RPBE on rescaled r2SCAN geometries run on cubic copper (Cu) (Fm-3m, no. 225), pair of substitutional Si and Ti atoms on the Cu sublattice, 108-atom host supercell (remark: not checked against measurements; only an order of magnitude, with no vibrational entropy) finished: base-10 logarithm of the mass-action constant for pair formation at 100 °C (dilute solution, concentrations per host atom) = 3.0, base-10 logarithm of the mass-action constant for pair formation at 400 °C (dilute solution, concentrations per host atom) = 2.2
DFT (r2SCAN) run on hexagonal elemental ruthenium (Ru) (P63/mmc, no. 194), F-S pair, with F off-centre on a vacant Ru site and S on the Ru site,, 96-atom host supercell (remark: not checked against measurements; may include binding to the vacancy beside F; the two sharing one site, which wasn't tried, may be lower; the interaction reaches far, so further shells and periodic images may matter; only an order of magnitude, with no vibrational entropy) finished: base-10 logarithm of the mass-action constant for pair formation at 100 °C (dilute solution, concentrations per host atom) = 19.1, base-10 logarithm of the mass-action constant for pair formation at 400 °C (dilute solution, concentrations per host atom) = 10.6
PBEsol on rescaled r2SCAN geometries run on cubic molybdenum (Mo) (Im-3m, no. 229), Cu_Mo-N_i pair, 108-atom host supercell (remark: not checked against measurements; the interaction reaches far, so further shells and periodic images may matter; only an order of magnitude, with no vibrational entropy) finished: base-10 logarithm of the mass-action constant for pair formation at 100 °C (dilute solution, concentrations per host atom) = 10.9, base-10 logarithm of the mass-action constant for pair formation at 400 °C (dilute solution, concentrations per host atom) = 6.2